r2SCANh predicts that In$_{16}$Ca$_8$O$_{31}$S in R3m, no. 160 has a cell volume per atom of 14.3 Å^3/atom. HSE06 predicts that MoSmO$_4$Cl in C2/m, no. 12 has a calculated density of 4.52 g/cm^3. r2SCAN gives GaHo$_5$S$_4$ in I4/m, no. 87 a rigidity modulus of 59 GPa and a tensile modulus of 145 GPa. r2SCAN predicts that the (111) MoZr$_2$Si$_2$ surface in P4/mbm, no. 127 has a work function Φ of 4.16 eV. r2SCAN predicts that Fe7Ir in Im-3m has a formation enthalpy of -0.10 eV/atom. r2SCAN+U+rVV10 predicts that MnGe2I6 in P-31m has a maximum local moment m$_{max}$ of 4.62 μB, a saturation magnetic polarisation J$_s$ of 0.00 T and a FM stabilisation energy against the most favourable competing order of -1 meV per magnetic atom. r2SCAN+rVV10 gives the (102) Ni$_2$Te surface in P4/nmm, no. 129 (without spin polarization) a work function Φ of 4.41 eV. r2SCAN predicts that Sn$_6$CrLa$_{17}$O$_{36}$ in P1, no. 1 has a rigidity modulus of 32 GPa and a tensile modulus of 83 GPa.